Computed values

Q: What does rVV10 give for a sheet of LiCrBr4 in P2/m (3 layers)?
A: The CBM effective mass is 1.04 mₑ.

Q: What does mTASK give for ordered Al₀.₇₅Ga₀.₂₅Sb₀.₅As₀.₅ in #38?
A: The CBM effective mass is 0.18 mₑ.

Task: estimate the HSE result for gamma-palladium chloride.
Answer: CBM effective mass 0.70 mₑ

Task: estimate the HSEsol result for Cs₂AgAuF₆ in #139.
Answer: CBM effective mass 1.70 mₑ

Q: What does HISS give for a free-standing 2D crystal of ordered InTe₀.₅Se₀.₅ in #8 (1L)?
A: The CBM effective mass is 0.30 mₑ.

Q: What does rev-vdW-DF2 give for a free-standing 2D crystal of α-magnesium chloride in #166 (4 layers thick)?
A: The CBM effective mass is 0.36 mₑ.

Task: estimate the HSE12 result for ordered Si₀.₂₅Ge₀.₇₅C in #38 (remark: doubtful).
Answer: CBM effective mass 0.34 mₑ

Q: What does rVV10 give for a sheet of W2S3Te in P2/m (2 layers) (remark: doubtful)?
A: The CBM effective mass is 0.60 mₑ.

Task: estimate the rVV10 result for a free-standing 2D crystal of Al₂S₂Se in #12 (2 layers thick) (remark: doubtful).
Answer: CBM effective mass 0.91 mₑ

Q: What does SCAN give for Cd2SnGeP2As2 in C2?
A: The CBM effective mass is 0.03 mₑ.

Q: What does vdW-DF2 give for W₂RuSe₄ in #2?
A: The CBM effective mass is 0.82 mₑ.

Q: What does GGA-PBEsol give for CsTl2NbTe4 in I-42m?
A: The CBM effective mass is 0.82 mₑ.

Task: estimate the DFT-LDA result for MgZnS2 in Cm.
Answer: CBM effective mass 0.21 mₑ

Task: estimate the GGA-PBEsol result for Rb2PdO2 in Immm.
Answer: CBM effective mass 1.83 mₑ

Task: estimate the r²SCAN result for CaMg2AsP in Cmmm (remark: doubtful).
Answer: CBM effective mass 0.31 mₑ

Task: estimate the r²SCAN result for Ba₂YInAg₂S₂Se₄ in #12.
Answer: CBM effective mass 0.25 mₑ

Task: estimate the rSCAN result for zirconium tungstate in #12.
Answer: CBM effective mass 0.83 mₑ

Task: estimate the r2SCAN+D3(BJ) result for a free-standing 2D crystal of LaAt₃ in #63 (1L) (remark: doubtful).
Answer: CBM effective mass 1.59 mₑ

Q: What does HSEsol give for a free-standing 2D crystal of RhTeCl in #12 (2 layers thick)?
A: The CBM effective mass is 0.43 mₑ.

Q: What does r2SCAN+D3(BJ) give for a sheet of BiSbSe3 in Pmn21 (2 layers)?
A: The CBM effective mass is 0.19 mₑ.

Q: What does WC give for SrPbCa2Zn2S6 in Amm2?
A: The CBM effective mass is 0.43 mₑ.

Q: What does r²SCAN give for YSc₂N₃ in #129 (remark: doubtful)?
A: The CBM effective mass is 0.24 mₑ.

Task: estimate the MN15-L result for ordered Sn₀.₂₅Ge₀.₇₅SSe in #16.
Answer: CBM effective mass 0.53 mₑ

Task: estimate the GGA-PBEsol result for cesium tellurate in #139.
Answer: CBM effective mass 0.72 mₑ

Q: What does DFT-LDA give for AsSCl in #156?
A: The CBM effective mass is 0.48 mₑ.

Task: estimate the GGA-PBEsol result for ordered Na₀.₇₅Li₀.₂₅TiIrSn in #215.
Answer: CBM effective mass 0.72 mₑ

Task: estimate the GGA-PBEsol result for Cs₂PbSn₂Te₄ in #12 (remark: doubtful).
Answer: CBM effective mass 0.25 mₑ

Q: What does HSE give for NaRhSe₂ in #166?
A: The CBM effective mass is 0.29 mₑ.

Task: estimate the r²SCAN result for MnZnGa4O8 in F-43m.
Answer: CBM effective mass 0.25 mₑ

Task: estimate the GGA-PBEsol result for ordered Ba₂Hf₀.₅Zr₀.₅O₄ in #65 (remark: doubtful).
Answer: CBM effective mass 0.51 mₑ

Task: estimate the GGA-PBEsol result for Ba₄SnF₁₀ in #87.
Answer: CBM effective mass 1.17 mₑ

Task: estimate the GGA-PBEsol result for BeZnSi₂As₄ in #5.
Answer: CBM effective mass 0.35 mₑ